Calculated properties

rhombohedral Na₃ScCl₆ (R3) was studied in HSE06, where its calculated direct band gap equals 5.815 eV.
trigonal Cd₄S₂SeTe (P3m1) (-3% uniaxial strain along [0001]) was studied in PBE0, where its calculated direct band gap equals 1.510 eV.
Within SCAN, monoclinic HgScAlSe₂Te₂ (C2) (on the lattice of HgAlGaSe2Te2) is found to have a calculated direct band gap of 1.372 eV.
Within GW (G0W0 from HSE06), monoclinic POF (P2₁) is found to have a calculated direct band gap of 7.398 eV.
Within SCAN0, Sc2GeTe4 (C2/m) is found to have a calculated direct band gap of 2.037 eV.
Within HSE06, Cd2Sn2PSb3 (C2) (-1.2% biaxial strain in the (001) plane) is found to have a calculated direct band gap of 0.299 eV.
BaTiV2O8 (P-3m1) was studied in HSE06, where its calculated direct band gap equals 3.732 eV.
rhombohedral RbK₄CuBi₂ (R3̄m) was studied in AK13, where its calculated direct band gap equals 2.625 eV.
InAl11O17 (P63/mmc) (+2% biaxial strain in the (10-10) plane) was studied in LDA, where its calculated direct band gap equals 3.792 eV.
C3H5AuClN (P21/m) was studied in r2SCAN+D3(BJ), where its calculated direct band gap equals 3.932 eV.
Within HSE12s, orthorhombic Cl (Pbca) (at 8 GPa) is found to have a calculated direct band gap of 3.534 eV and a hole eff. mass (directional harmonic avg.) of 1.642 mₑ.
Within vdW-DF-cx, BaCaNH (P63mc) (+2.4% uniaxial strain along [0001]) is found to have a calculated direct band gap of 1.845 eV.